{"compound": "MoSSe", "system": "2D form, uniaxial ΔL/L_0 = +1.6% along the in-plane direction orthogonal to a shortest lattice vector", "method": "HSE06@PBE", "remark": "doubtful", "ionization potential (IP) [eV]": 6.13}
{"compound": "InTe (indium(II) telluride)", "system": "2D form", "method": "PBEsol", "ionization potential (IP) [eV]": 5.47}
{"compound": "WSSe", "system": "2D form, -1% in-plane biaxial strain", "method": "PBE", "ionization potential (IP) [eV]": 5.32}
{"compound": "Sb4Se3Te3", "system": "2D form, +3% in-plane biaxial strain", "method": "rSCAN", "ionization potential (IP) [eV]": 5.50}
{"compound": "HfZrSe4", "system": "sheet, +3% uniaxial strain along a shortest lattice vector, other dimensions held", "method": "PBEsol", "ionization potential (IP) [eV]": 5.55}
{"compound": "Sn4S2SeTe", "system": "2D form, with the lattice vectors of Ge4S2SeTe", "method": "PBE", "remark": "doubtful", "ionization potential (IP) [eV]": 3.68}
{"compound": "SnSSe", "system": "2D form, +1% in-plane biaxial strain", "method": "HSE06@PBE", "remark": "doubtful", "ionization potential (IP) [eV]": 6.89}
{"compound": "WMoSe4", "system": "sheet", "method": "optB88-vdW", "ionization potential (IP) [eV]": 5.42}
{"compound": "BiSbS3", "system": "sheet", "method": "PBEsol", "remark": "doubtful", "ionization potential (IP) [eV]": 6.03}
{"compound": "CrSiTe3 (chromium silicon tritelluride)", "system": "2D form", "method": "HSE03", "ionization potential (IP) [eV]": 5.16}
{"compound": "SnSe", "system": "sheet, +1% biaxial strain in its plane", "method": "revPBE", "ionization potential (IP) [eV]": 4.56}
{"compound": "GaSbSe2Te", "system": "2D form", "method": "PBEsol", "remark": "doubtful", "ionization potential (IP) [eV]": 5.00}